We ran r2SCAN+rVV10 with independent particles and G0W0's gap on hexagonal NaNbTe2 (No. 187) (remark: on G0W0's gap) and found that its photovoltaic efficiency limit for an absorber thickness of 500 nm is 14.5 % and its α(1064 nm) is 2.84 per μm.
We ran r2SCAN with independent particles and G0W0's gap on tetragonal CaMgGe (No. 129) (remark: on G0W0's gap) and found that its photovoltaic efficiency limit for an absorber thickness of 500 nm is 18.1 % and its α(1064 nm) is 4.63 per μm.